Simulation summary

Crystal; Symmetry; Case; Theory; Remark; Highest zone-center phonon frequency [cm⁻¹]
C4H10F4SiS2; #14; -; rVV10; without LO-TO splitting; 3102
Ni7Ag; #225; -; PET-OMat-S (machine-learned potential); without LO-TO splitting; 311
TaCoRu; #194; -; GGA-PBEsol; without LO-TO splitting; 266
Ti2FeIr2PdAl2; #115; -; HSE06; without LO-TO splitting; 373
Mg3Hg2SeTe4; #160; -; SevenNet-0 (machine-learned potential); without LO-TO splitting; 253
SiHBr3; #173; P = 8 GPa; vdW-DF-cx; without LO-TO splitting; 2246
MnIrCoGe; #216; -; MACE-MPA-0 (machine-learned potential); without LO-TO splitting; 230
Al7P2As3Sb2; #160; -; PET-MAD-S 1.6+D3(BJ) (machine-learned potential); without LO-TO splitting; 452
FePt3Pd8; #10; -; EAM (force field); without LO-TO splitting; 218
NaLiHgTe2; #119; -; PET-MAD-S 1.6 (machine-learned potential); without LO-TO splitting; 255
Cd3HgS3Se; #123; -; PET-MAD-S 1.6 (machine-learned potential); without LO-TO splitting; 244
In2Ga2PAsSb2; Amm2; -; MACE-MPA-0 (machine-learned potential); without LO-TO splitting; 291